Calculated properties

The (11-20) face of ordered Ca0.5Sr0.5F2 (#166) (7.9 Å film) was studied in RPBE+D3, where its electron affinity equals 1.03 eV.

The (110) face of niobium mononitride (NbN) (#109) (5.1 Å film) was studied in DFT-PBEsol, where its electron affinity equals 2.95 eV.

A sheet of ordered Sn0.25Si0.75SSe was studied in DFT (LDA) (remark: doubtful), where its electron affinity equals 5.86 eV.

The (100) face of silver(I) sulfide (Ag2S) (#96) (8.9 Å film) was studied in r2SCAN+SOC, where its electron affinity equals 4.46 eV. As measured, Ag2S (P21/c) has an electron affinity of 3.66 eV.

The (110) surface of Ba2YNbO6 (Fm-3m) (5.9 Å film) was studied in WC, where its electron affinity equals 2.05 eV.

The (0001) face of alpha-quartz silicon dioxide (#154) (9.2 Å film) was studied in HSE06@PBE, where its electron affinity equals 4.27 eV. When SiO2 (amorphous) is measured, the electron affinity is 0.9 eV (300 K, approximate).

Within DFT (LDA), the (100) face of ordered Hf0.5Ti0.5O2 (#119) (5.8 Å film) is found to have an electron affinity of 4.26 eV.

Within SCAN, a (001) film of AlTaO4 (about 10 Å thick, with Se for the outermost O) is found to have an electron affinity of 4.89 eV.

The (0001) face of A-type yttrium(III) oxide (5.9 Å film) was studied in DFT-PBEsol, where its electron affinity equals 2.51 eV. Experiment gives Y2O3 (Ia-3) an electron affinity of 1.84 eV.

Within rev-vdW-DF2, a sheet of SnBiSbTe4 (#160) (1 layer) is found to have an electron affinity of 4.48 eV.

Within DFT-PBE, the (111) face of cubic strontium fluoride (10.1 Å film) is found to have an electron affinity of 1.39 eV.

A sheet of ordered W0.5Mo0.5S0.5Te1.5 (#8) (1 layer) was studied in DFT (LDA) (remark: doubtful), where its electron affinity equals 4.29 eV.

The (0001) surface of CoAlO3 (R-3) (4.3 Å film) was studied in TPSS, where its electron affinity equals 2.60 eV.

A sheet of ordered Sn0.5Ge0.5Se2 (#10) (1 layer) was studied in DFT (LDA), where its electron affinity equals 5.80 eV.

A sheet of ScGe2SbSe5 (#156) (1 layer) was studied in DFT-r2SCAN (remark: doubtful), where its electron affinity equals 4.08 eV.

Within HSE06@PBE, a sheet of CdZnCl4 is found to have an electron affinity of 3.56 eV.

Within HSE06@PBE, the (11-20) face of BaAg2S2 (#164) (6.6 Å film) is found to have an electron affinity of 2.62 eV.

The (010) face of Al2GeSiO7 (#8) (3.9 Å film) was studied in HSE06@PBE, where its electron affinity equals 4.14 eV.

Within DFT (LDA), the (100) face of boron thiophosphate (BPS4) (#82) (7.9 Å film) is found to have an electron affinity of 3.40 eV.

The (010) face of brannerite-type cadmium metavanadate (#12) (5.3 Å film) was studied in DFT-PBEsol, where its electron affinity equals 4.91 eV.

A sheet of ordered Sn0.5Ge0.5Se (#11) (1 layer) was studied in HSE06@PBE (remark: doubtful), where its electron affinity equals 3.09 eV.

Within LAK, the neutral tellurium vacancy in a sheet of Sb2SeTe2 (35-atom cell) (remark: doubtful) is found to have an electron affinity of 4.05 eV.

The (100) face of Al3PSb2 (#44) (4.2 Å film) was studied in DFT-PBEsol, where its electron affinity equals 3.83 eV.

Within DFT-r2SCAN, the (110) surface of Na3Bi (Fm-3m) (10.8 Å film) is found to have an electron affinity of 3.10 eV.